First-principles data

CsCl-type RuSi [#221], neutral missing Si atom (v_Si), supercell of 32 atoms, under ruthenium-rich conditions by DFT-r2SCAN (remark: doubtful: it includes the strain energy of another functional's geometry) -> formation enthalpy -0.37 eV
LiCaSb [#129], neutral missing Li atom (v_Li), biaxial ε∥ = +1%, (001) plane in the ordered lattice's basis, cell size 24 atoms, μi at pure-element values by MACE-MPA-0 (machine-learned potential) -> formation enthalpy 1.31 eV
HfZrCN [R3m], neutral Zr-on-Hf antisite, under +2% of biaxial strain in the (0001) plane, 28-atom cell, from the pure elements by PET-OMAD-S (machine-learned potential) -> formation enthalpy 0.04 eV
Mo2SeTe3 [P-3m1], neutral Te vacancy (site 2 of 3), 36-atom cell, from the pure elements by DFT-PBE (remark: doubtful: it includes the strain energy of another functional's geometry) -> formation enthalpy 2.17 eV
GeSi2C2Sn [#156], neutral missing Ge atom (v_Ge), 24-atom simulation cell, with respect to the elemental phases by LAK (remark: doubtful: it includes the strain energy of another functional's geometry) -> formation enthalpy 0.23 eV
In2GaAs3 [#8], neutral antisite As on the Ga sublattice (As_Ga), biaxially strained by -1% in the (001) plane, supercell of 30 atoms, pure-element chemical potentials by PBEsol+D3 (remark: doubtful: it includes the strain energy of another functional's geometry) -> formation enthalpy 1.54 eV
MgGeO3 ilmenite, neutral interstitial H atom (H_i), 40-atom simulation cell, with respect to the elemental phases by MACE-MPA-0 (machine-learned potential) -> formation enthalpy 0.60 eV
In2PSb [#156], neutral missing Sb atom (v_Sb) (site 2 of 2), 32-atom simulation cell, with respect to the elemental phases by DFT-PBE (remark: doubtful) -> formation enthalpy 1.48 eV
CrB [#63], neutral interstitial H atom (H_i), supercell of 24 atoms, under chromium-rich conditions by revTPSS (remark: doubtful: it includes the strain energy of another functional's geometry) -> formation enthalpy 1.23 eV
CuPt-ordered Ga2PAs, neutral missing As atom (v_As), 28-atom simulation cell, with respect to the elemental phases by DFT-PBEsol (remark: doubtful: it includes the strain energy of another functional's geometry) -> formation enthalpy 3.23 eV
Fe6CoPt [P4/mmm], neutral Co vacancy, 32-atom cell, from the pure elements by DFT-PBEsol -> formation enthalpy 1.88 eV
W, neutral W self-interstitial (W_i), 32-atom simulation cell, with respect to the elemental phases by DFT-PBE (remark: doubtful: it includes the strain energy of another functional's geometry) -> formation enthalpy 13.68 eV
CdZnO2 [#156], neutral missing Zn atom (v_Zn) (site 1 of 2), 32-atom simulation cell, with respect to the elemental phases by DFT-PBEsol -> formation enthalpy 5.66 eV
NbSiC2 [#186], neutral missing Nb atom (v_Nb), 32-atom simulation cell, with respect to the elemental phases by DFT-PBE (remark: doubtful: it includes the strain energy of another functional's geometry) -> formation enthalpy 2.96 eV
CoAl [P4/mmm], neutral Al vacancy, under -0.5% of biaxial strain in the (001) plane, 32-atom cell, Al-rich by DFT-PBE -> formation enthalpy 3.09 eV
WMoSe3Te [#156], neutral missing Te atom (v_Te), 24-atom simulation cell, with respect to the elemental phases by PBE+D3(BJ) -> formation enthalpy 2.31 eV
PtHg4 [#229], neutral missing Hg atom (v_Hg), supercell of 25 atoms, under mercury-rich conditions by TPSS (remark: doubtful: it includes the strain energy of another functional's geometry) -> formation enthalpy 1.13 eV
MoSSe [P-6m2], neutral Mo vacancy (next to 6 Se), 24-atom cell, from the pure elements by optB86b-vdW (remark: doubtful: it includes the strain energy of another functional's geometry) -> formation enthalpy 4.95 eV
Pb5Sn2S4Se3 [#5], neutral Pb self-interstitial (Pb_i), 28-atom simulation cell, with respect to the elemental phases by PET-OMat-S (machine-learned potential) -> formation enthalpy 2.08 eV
BiGaO3 [#161], neutral antisite Bi on the Ga sublattice (Bi_Ga), 30-atom simulation cell, with respect to the elemental phases by DFT (LDA) (remark: doubtful: it includes the strain energy of another functional's geometry) -> formation enthalpy 2.56 eV
MoN [#159], neutral missing Mo atom (v_Mo) (site 2 of 2), supercell of 48 atoms, under nitrogen-rich conditions by DFT-r2SCAN -> formation enthalpy -0.06 eV
Hf2Ta3C5 [#12], neutral missing Ta atom (v_Ta) (site 2 of 2), 30-atom simulation cell, with respect to the elemental phases by DFT-PBEsol -> formation enthalpy 5.84 eV
TaSiC2 [#156], neutral Ta self-interstitial (Ta_i), 36-atom simulation cell, with respect to the elemental phases by vdW-DF-cx (remark: doubtful: it includes the strain energy of another functional's geometry) -> formation enthalpy 4.58 eV
α-NaAlO2 [#166], neutral missing Na atom (v_Na), biaxial ε∥ = +1.2%, (0001) plane in the ordered lattice's basis, cell size 28 atoms, μi at pure-element values by LAK (remark: doubtful: it includes the strain energy of another functional's geometry) -> formation enthalpy 4.15 eV